Calculated properties

When a surface Ta atom (bonded to H and 5 N; 0.7 Å below the adsorbate-free surface's top heavy atom; one of 2 alike) beside intact adsorbed B2H6 on clean cubic TaN(100) in a distorted geometry (surface concentration Γ = 0.65 nm⁻²) is calculated with r2SCAN+rVV10 (remark: the thin slab distorts; the surface is metastable, as it has a lower form; at best metastable, as a reacted form is lower), the tantalum–hydrogen bond length is 2.15 Å, the shortest Ta–N bond is 2.18 Å and the max. Ta-N bond distance is 2.31 Å.